Computed values

formula; symmetry; system; method; remark; result
GeSiO4; Pmn21; -; r2SCAN meta-GGA; -; harmonic mean of the directional hole effective masses 1.281 m_0
Ba2TaSnO6; Fm-3m; 1/1 superlattice; DFT (PBE); -; DOS within ~0.4 eV of EF 0.174 states/eV per atom
C; -; sheet; DFT-LDA; doubtful; work function 4.5 eV
Ti2TaVMo2; Imm2; 1 + 1 superlattice; DFT (PBEsol); -; calculated electronic band gap 0.0 eV
HCaOCl; P63mc; -; DFT (PBE); -; harmonic mean of the directional hole effective masses 1.410 m_0
PdCoSi2; Pmc21; -; PET-OMat-S (machine-learned potential); -; "shear modulus (VRH average) 79.34 GPa; VRH-averaged elastic modulus E 205.3 GPa; highest zone-center phonon frequency of the computed cell 405.0 1/cm; VRH Poisson's ratio 0.294; polycrystalline longitudinal sound velocity 6.269 km s⁻¹; polycrystalline transverse sound velocity 3.385 km s⁻¹"
BiSbSTe2; -; sheet, two layers, parallel, Te over Sb; r2SCAN+rVV10; doubtful; ionization energy 6.2 eV
ZrClF; P63/mmc; -; DFT (PBEsol); doubtful: it includes the strain energy of another functional's geometry; ΔHf -1.8 eV/atom